First-principles data

Ni3Si (space group #123), neutral vacant Ni site (Va_{Ni}) (site 2 of 2), 32-atom simulation cell, +2% equibiaxial strain parallel to (001) by DFT (PBEsol) -> density of states within about 0.4 eV of the Fermi energy 0.556 states/eV per atom